diamond-cubic Ge, Ga at a substitutional site complexed with an interstitial Li atom (Ga_{Ge}–Li_{i}), at the measured lattice, charge 0, C3v symmetry, local vibrational mode: the highest of 2, mainly a stretch of Ga-Li by RPBE -> harmonic vibrational frequency (64-site supercell, single k-point) 384 cm⁻¹
α-cristobalite SiO2(101) with 4.9 single silanols per nm², reaction O-WF5* + iPrOH → O-WF4(OiPr)* + HF (co-reactant's ligand exchange; following O-H* + WF6 → O-WF5* + HF; the grafted W is bonded to one O of the surface), 1.63 nm² cell by r2SCAN+rVV10 -> ZPE correction to the activation energy relative to the adsorbed state -0.09 eV, ΔZPE‡ relative to the separated reactants -0.03 eV, ΔZPE of adsorption prior to reaction 0.06 eV, change in zero-point energy from isolated reactants to isolated products -0.06 eV
monoclinic HfO2 (space group P21/c), Al on Hf's site next to W on Hf's site, charge -2, spin 3/2, about C1 symmetry, nucleus: Al with 6 O at 1.86 to 2.18 Å, part of the defect, 3.79 Å from the atom with the most spin by DFT-HSE06 (remark: the isotropic part lacks core polarization) -> smallest-magnitude principal value of the ²⁷Al hyperfine tensor 5.45 MHz, intermediate-magnitude principal component of A(²⁷Al) 5.54 MHz, aluminum-27 A-tensor principal value with the largest magnitude 6.97 MHz
2H-AlN, substitutional Be impurity at the Al site complexed with a substitutional Sc impurity at the Al site (BeAl–ScAl), charge +1, C1 symmetry, atom: the defect's Be, with 3 N as neighbours by PBEsol at r2SCAN's lattice -> Einstein frequency along the stiffest axis (all other atoms fixed, 72-site supercell, single k-point) 589 cm⁻¹
gas-phase ligand-exchange reaction SiF4 + SiH(CH3)3 → SiHF3 + SiF(CH3)3 by transition-state theory with Eckart tunneling on ωB97M-V//ωB97X-D3(BJ) (remark: not checked against measurements) -> base-10 logarithm of the high-pressure-limit probability of reaction per collision at 100 °C -24.4, base-10 logarithm of the high-pressure-limit probability of reaction per collision at 200 °C -20.2, base-10 logarithm of the high-pressure-limit probability of reaction per collision at 300 °C -17.5, base-10 logarithm of the high-pressure-limit probability of reaction per collision at 400 °C -15.6
α-GaN, substitutional Mn impurity at the Ga site complexed with a substitutional P impurity at the N site (MnGa–PN), charge 0, spin 2, about C3v symmetry, nucleus: Ga with 3 N at 1.93 to 1.94 Å and 1 P at 2.24 Å, 3.74 Å from the atom with the most spin, mean of 3 alike by DFT-HSE06 (remark: the isotropic part lacks core polarization) -> ⁶⁹Ga isotropic hyperfine coupling 12.4 MHz, axial hyperfine coupling constant b of ⁶⁹Ga (with A∥ = a + 2b) 1.15 MHz
rutile TiO2 (space group #136), missing O atom (VO), total magnetic moment 0 μB for q = +2 and 1 μB for q = +1 by DD-r2SCAN (remark: depends on the cell's size; such values missed their lab check) -> structural relaxation energy of the q = +2 state from the atomic positions of the q = +1 state 0.82 eV, S (q = +2, from the q = +1 geometry) 16, energy of the effective phonon mode at charge +2, 1D configuration coordinate for the +2/+1 transition 44 meV, energy of the effective phonon mode at charge +1, 1D configuration coordinate for the +2/+1 transition 38 meV
a C dangling bond (backed by three Si) with added NH2 near the interface of Al2O3 on 4H-SiC(0001), 1.1 Å into the 4H-SiC from interface 2, the C face, (000-1), of 4H-SiC against Al2O3 by HISS (remark: one site in one model; the site was built around H, so may be tight; a lower structure may be missing; the passivant also bonds to other atoms; its depth differs with its charge; not checked against measurements) -> E_B vs. free NH2 radical, positive if bound, constant charge 0 2.21 eV, binding energy (positive if bound) relative to a free NH2 radical (Fermi level at the VBM of 4H-SiC) 2.21 eV, binding energy (positive if bound) relative to a free NH2 radical (Fermi level at mid-gap of 4H-SiC) 2.08 eV, binding energy (positive if bound) relative to a free NH2 radical (Fermi level at the CBM of 4H-SiC) 0.25 eV